a-InGaZnO4 (cooling rate 270 K/ps), Zn atom (bonded to 5 O; to 4 O without the defect; 2.72 Å from the defect) at an O vacancy holding two H (charge +2; as one H on metal and a hydroxyl; the missing O was bonded to 2 In, 1 Ga and 1 Zn; nearest metals Ga at 1.7 Å, Zn at 2.2 Å, In at 2.3 Å, In at 2.3 Å and In at 3.7 Å) by r2SCAN (remark: such values missed their lab check; a learned potential made the glass) => quadrupole coupling C_Q of ⁶⁷Zn 23.8 MHz, field-gradient asymmetry η 0.74
(Li, B)-codoped w-ZnO with Li on 8.33% and B on 8.33% of cation sites, zero external stress, random alloy modelled by one Zn40Li4B4O48 SQS by LDA (remark: not checked against measurements) => longitudinal sound speed along c at open circuit 6.44 km/s